{"compound": "O at the Al(111)/TiN(111) coincidence interface with Ti-terminated TiN", "system": "1 solute per 0.90 nm², 13:12 surface unit cell match, twist angle 16.1°, TiN strain -1.7% and -1.7%", "method": "DFT-PBEsol", "remark": "not checked against measurements; an idealized interface, with no sites tried inside the TiN", "E_seg at the most stable segregation site, relative to an interstitial site in bulk Al (negative if bound) [eV]": -0.44}